Simulation summary

GGA-PBEsol run on Mo3WN2(100) slab (Imm2), thickness t = 6.3 Å finished: mean density of states in a window of roughly ±0.2 eV centred on E_F = 0.659 states/eV per atom
r²SCAN run on epsilon-Cu3Sn (Pmmn), (100) surface, 8.5 Å film finished: mean density of states in a window of roughly ±0.2 eV centred on E_F = 0.256 states/eV per atom
MS2 run on InAl3, (0001) film, about 8 Å thick, with Cd for the outermost In (remark: doubtful) finished: mean density of states in a window of roughly ±0.2 eV centred on E_F = 0.553 states/eV per atom
LDA (VWN) run on Al (aluminum), (110)-oriented film, about 10 Å thick, with nickel in place of the outermost aluminum finished: mean density of states in a window of roughly ±0.2 eV centred on E_F = 0.502 states/eV per atom
GGA-PBE run on VLaLiO4(100) slab (P4/nmm), thickness t = 7.6 Å finished: mean density of states in a window of roughly ±0.2 eV centred on E_F = 0.311 states/eV per atom, largest local magnetic moment (spin contribution) = 0.739 μB
r²SCAN run on NiAs-type CuSn(10-10) slab (P63/mmc), thickness t = 10.7 Å (remark: doubtful) finished: mean density of states in a window of roughly ±0.2 eV centred on E_F = 0.394 states/eV per atom
GGA-PBEsol run on MnAuZn2 (P4/mmm) finished: mean density of states in a window of roughly ±0.2 eV centred on E_F = 0.446 states/eV per atom, Fermi velocity averaged over the Fermi surface = 5.467 10⁵ m/s, near-E_F spin polarization = -36.77 %, G_H = 45.82 GPa, Young's modulus E in the Hill approximation = 123.7 GPa, single-crystal elastic constant C11 = 227.4 GPa
WC run on α-TiCl3 (R-3), sheet, 2 layers finished: mean density of states in a window of roughly ±0.2 eV centred on E_F = 0.668 states/eV per atom, near-E_F spin polarization = 99.93 %, largest local magnetic moment (spin contribution) = 0.801 μB